Computed values

optB88-vdW//r2SCAN+rVV10 gives the reaction MoCl5 → MoCl4* + Cl* at a full inhibitor layer of butanethiol (bound by BuSH → C4H9S* + ½ H2; 7.0 per nm²) on bare Rh(111) (0.99 nm² cell) (remark: not checked against measurements; a structure isn't fully relaxed; a surface atom is drawn up, over an unknown barrier; from a constrained structure, not a true saddle; its electronic state is in doubt; r2SCAN+rVV10's magnetism here may be an artefact) an E$_{TS}$ − E(separated reactants) of 3.63 eV and a shift of the transition-state energy by the inhibitor, inhibited less uninhibited surface, each at its best site of 7.71 eV.
optB88-vdW//r2SCAN+rVV10 predicts that the reaction C4H11OSi* + H2 → SiMe3(OMe) + H* at a full inhibitor layer of methoxytrimethylsilane (bound by SiMe3(OMe) → SiC4H11O* + ½ H2; 2.5 per nm²) on pristine Ru(0001) (lateral cell area: 1.57 nm²) (remark: r2SCAN+rVV10 missed its lab check on layers' densities and losses; a barrierless path may exist; a higher saddle may lie on the way; some of the layer's molecules broke further as it was packed) has an E$_{TS}$ − E(separated reactants) of 0.28 eV and a largest E$_{a}$ from a path minimum of 1.00 eV.
rev-vdW-DF2//r2SCAN+rVV10 predicts that the reaction HfCp(NMe2)3 → C11H22HfN3* + H* (by C-H scission; HfCp(NMe2)3 = (cyclopentadienyl)tris(dimethylamido)hafnium) at a full inhibitor layer of octylphosphonic acid (bound by OctPO3H2 → PC8H18O3* + ½ H2; 5.4 per nm²), less one molecule per cell, on bare Cu(111) (1.48 nm² cell) (remark: not checked against measurements; a surface atom is drawn up, over an unknown barrier; from a constrained structure, not a true saddle; its electronic state is in doubt; the reference layer relaxed to a lower form) has an E$_{TS}$ − E(separated reactants) of 4.25 eV, an activation barrier from the adsorbed state of 4.78 eV and a shift of the transition-state energy by the inhibitor, inhibited less uninhibited surface, each at its best site of 4.59 eV.
rev-vdW-DF2//r2SCAN+rVV10 gives the reaction HfCp(OMe)3 → C8H13HfO3* + H* (by C-H scission; HfCp(OMe)3 = (cyclopentadienyl)trimethoxohafnium) at a full inhibitor layer of aniline (bound by aniline → C6H6N* + ½ H2; 2.7 per nm²), less one molecule per cell, on pristine W(110) (lateral cell area: 1.48 nm²) (remark: not checked against measurements; from a constrained structure, not a true saddle) an E$_{TS}$ − E(separated reactants) of -0.84 eV and a shift of the transition-state energy by the inhibitor, inhibited less uninhibited surface, each at its best site of 1.83 eV.
r2SCAN+rVV10 predicts that the reaction Mo(CO)6 → Mo(CO)5* + CO* at a full inhibitor layer of hexafluoroacetylacetone (enol) (bound by Hhfac → C5HO2F6* + ½ H2; 2.8 per nm²) on bare TiN(100) (1.78 nm² cell) (remark: not checked against measurements; from a constrained structure, not a true saddle) has an E$_{TS}$ − E(separated reactants) of 4.28 eV and a shift of the transition-state energy by the inhibitor, inhibited less uninhibited surface, each at its best site of 5.36 eV.
rev-vdW-DF2//r2SCAN+rVV10 predicts that the reaction MoCl5 → MoCl4* + Cl* on bare cubic-phase TaN(100) with a distortion (lateral cell area: 1.54 nm²) (remark: r2SCAN+rVV10 missed its lab check on barriers; a structure isn't fully relaxed; from a constrained structure, not a true saddle; its electronic state is in doubt; the ideal slab's distortion is peculiar to this cell) has an E$_{TS}$ − E(separated reactants) of -6.59 eV.
optB88-vdW//r2SCAN+rVV10 predicts that the reaction O-[C6H11]* + Ru(EtCp)2 → O-Ru(EtCp)* + [C6H11]EtCp (Ru(EtCp)2 = bis(ethylcyclopentadienyl)ruthenium) at a full inhibitor layer of 3-hexyne (bound by hexyne + H* → C6H11*; 2.8 per nm²) on OH-terminated wz-CoO(0001), 5.7 bridge-bonded OH per nm², a model for cobalt's native oxide (lateral cell area: 1.40 nm²) (remark: not checked against measurements; from a constrained structure, not a true saddle; this method nearly closes the oxide's gap) has an E$_{TS}$ − E(separated reactants) of 5.55 eV and an activation barrier from the adsorbed state of 6.42 eV.
rev-vdW-DF2//r2SCAN+rVV10 predicts that the reaction O-H* + MoCl5 → O-MoCl4* + HCl at a full inhibitor layer of bis(dimethylamino)dimethylsilane (bound by SiMe2(NMe2)2 + H* → SiC4H12N* + C2H7N; 1.7 per nm²), less one molecule per cell, on amorphous HfO$_{2}$ with 6.7 OH/nm² (lateral cell area: 1.19 nm²) (remark: not checked against measurements; an unconfirmed saddle; one patch of a glass that a learned potential made) has an E$_{TS}$ − E(separated reactants) of -1.18 eV and a shift of the transition-state energy by the inhibitor, inhibited less uninhibited surface, each at its best site of 0.46 eV.